First-principles data

| compound | case | functional | cobalt-hydrogen distance in the activated complex (bond being broken) [Å] | abs(ν_imag) at the TS, rigid slab [cm^-1] | Bader charge on the adsorbate in the transition state (net) [e] | zero-point energy contribution to the forward activation barrier [eV] |
|---|---|---|---|---|---|---|
| CoH(PF3)4* → Co(PF3)4* + H* on CoSi2(111), Si-terminated, 2.7 N(CH3)2 nm⁻² precoverage | surface cell area 1.49 nm² | rev-vdW-DF2 | 1.93 | 625 | -0.68 | -0.13 |